We ran rev-vdW-DF2 on the reaction CH3CH2OH* → CH3CH2O* + H* on Ru(0001) precovered with 1.9 (Cp) per nm² (1.59 nm² cell) (remark: this method missed its lab check on clean surfaces' barriers; the clean surface's cell may differ in width) and found that its energy of the transition state less that on the clean surface, both relative to the gas is -0.04 eV.
When the reaction Mo((CH3)3CN)2(N(CH3)2)2* → Mo((CH3)3CN)2(N(CH3)2)* + N(CH3)2* on Mo(110) precovered with 24.0 B per nm² (surface cell area 1.75 nm²) is calculated with r2SCAN+rVV10//rev-vdW-DF2 (remark: the same calculation in rev-vdW-DF2 missed its lab check on clean surfaces' barriers; the search may have missed a lower arrangement of the layer; it binds differently on the clean surface), the energy of the transition state less that on the clean surface, both relative to the gas is 0.94 eV.